the reaction SiBr2N(CH3)2* → SiBrN(CH3)2* + Br* on Si-terminated C49-TiSi2(021) (axes a < c < b) by RPBE//rev-vdW-DF2 → barrier height from the adsorbed reactant to the transition state 0.13 eV
the reaction SiH3Cl* → SiH2Cl* + H* on Si-terminated MnP-type RhSi(011) (axes b < a < c) precovered with 12.6 Si per nm², 1.58 nm² cell by rev-vdW-DF2 (remark: this method missed its lab check on clean surfaces' barriers; the search may have missed a lower arrangement of the layer) → barrier height from the adsorbed reactant to the transition state 0.39 eV, Ea of the reverse step, with the products adsorbed apart as the reference 1.14 eV, Ea,app (from the gas-phase reactant) 0.04 eV